Compound	Space group	Case	experiment	Theory	Remark	Surface energy γ [J m-2]
Hf5C4N	C2/m	(110) surface, 12.3 Å film	-	DFT (r2SCAN)	-	3.75
Ti$_4$Ru$_5$Sn (110) surface	P4/mmm, tetragonal	6.5 Å film	-	hybrid DFT (HSE06)	doubtful: it includes the strain energy of another functional's geometry	2.58
BaTaRhO$_6$ (11$\bar{2}$0) surface	P312, trigonal	10.5 Å film	-	PET-OMat-S (machine-learned potential)	-	0.53
K2NaNbO4	I-4	(100) surface, 8.6 Å film	-	BEEF-vdW	doubtful: it includes the strain energy of another functional's geometry	0.49
AgAl (001) surface	P2$_1$/m, monoclinic	6.6 Å film	-	DFT (PBEsol)	-	1.02
Ti$_3$Co$_2$ (110) surface	P4/mmm, tetragonal	4.2 Å film	-	DFT (PBEsol)	-	1.94
ZrTiSn	P-62m	(10-10) surface, 19.3 Å film	-	DFT (r2SCAN)	-	2.00
In$_8$Al (100) surface	I4/mmm, tetragonal	20.3 Å film	-	HISS	doubtful: it includes the strain energy of another functional's geometry	0.46
SrMgPd$_2$ (11$\bar{2}$0) surface	R$\bar{3}$m, rhombohedral	9.0 Å film	-	HSE03	doubtful: it includes the strain energy of another functional's geometry	0.84
Ti$_2$Cu$_3$Al (100) surface	Cmmm, orthorhombic	8.3 Å film	-	BEEF-vdW	doubtful: it includes the strain energy of another functional's geometry	1.58
HfPdAgAl (110) surface	F$\bar{4}$3m, cubic	9.1 Å film	-	DFT (PBEsol)	-	1.57
orthorhombic CsO$_4$I (001) surface	-	14.4 Å film	-	r2SCAN+rVV10	-	0.20
Ba$_3$MgAg$_2$ (110) surface	P4/mmm, tetragonal	11.4 Å film	-	SevenNet-l3i5 (machine-learned potential)	-	0.24
CsLiTlBi (11$\bar{2}$0) surface	R3m, rhombohedral	9.8 Å film	-	DFT (PBEsol)	-	0.33
AlTiSiN (10$\bar{1}$0) surface	P6$_3$mc, hexagonal	9.8 Å film	-	PET-OMAD-S (machine-learned potential)	doubtful: the cells may differ in a second way, such as a distortion that only some of them made, so their differences needn't come from the stated change	1.48
Y$_2$ZrSb$_3$ (110) surface	I4/mmm, tetragonal	12.0 Å film	-	r2SCAN+SOC	doubtful: it includes the strain energy of another functional's geometry	0.52
CoAu$_2$Zn$_5$ (100) surface	I4/mmm, tetragonal	7.9 Å film	-	DFT (LDA)	doubtful: it includes the strain energy of another functional's geometry	1.86
LaAuN (100) surface	P4/nmm, tetragonal	3.6 Å film	-	hybrid DFT (HSE06)	doubtful: it includes the strain energy of another functional's geometry	0.99
RhAl$_8$ (100) surface	I4/mmm, tetragonal	8.4 Å film	-	MACE-MPA-0 (machine-learned potential)	-	0.93
Zr2WSi2	P4/mbm	(100) surface, 6.7 Å film	-	DFT (PBEsol)	-	2.76
alpha-aluminum (001) surface	-	8.0 Å film	Al (Fm-3m): mean surface energy = 1.1 J/m² (300 K, approximate)	DFT (r2SCAN)	-	1.09
YPt$_2$Pd$_3$ (0001) surface	R$\bar{3}$m, rhombohedral	14.0 Å film	-	vdW-DF3-opt1	doubtful: it includes the strain energy of another functional's geometry	1.72
corundum-type titanium sesquioxide (11$\bar{2}$0) surface	R$\bar{3}$c, rhombohedral	5.0 Å film	-	PET-MAD-S 1.6 (machine-learned potential)	-	1.55
BaPt$_4$Si$_4$ (100) surface	I4/m, tetragonal	4.2 Å film	-	optPBE-vdW	doubtful: it includes the strain energy of another functional's geometry	1.14
LaNi2BiSb	P4/nmm	(100) surface, 6.8 Å film	-	MS-PBEl	doubtful: it includes the strain energy of another functional's geometry	0.87
Hf2CBi	P63/mmc	(11-20) surface, 8.5 Å film	-	HSE12s	doubtful: it includes the strain energy of another functional's geometry	1.67
Mg$_2$CuAl (11$\bar{2}$0) surface	P6$_3$/mmc, hexagonal	10.9 Å film	-	hybrid DFT (HSE06)	doubtful: it includes the strain energy of another functional's geometry	0.94
Pd$_8$AgGa$_2$ (110) surface	C2/m, monoclinic	11.4 Å film	-	DFT (LDA)	doubtful: it includes the strain energy of another functional's geometry	2.03
La$_3$NOS$_2$ (110) surface	C2/m, monoclinic	7.8 Å film	-	r2SCAN+D3(BJ)	-	1.28
Cr$_5$Fe$_3$ (010) surface	Cmmm, orthorhombic	7.9 Å film	-	DFT (PBEsol)	doubtful: the cells may be in different spin or electronic states, so their differences needn't come from the stated change	3.33
Sc$_2$In$_2$GaN$_5$ (010) surface	Immm, orthorhombic	9.1 Å film	-	DFT (r2SCAN)	-	1.03
KNa$_4$I$_5$ (100) surface	Immm, orthorhombic	6.9 Å film	-	hybrid DFT (HSE06)	-	0.21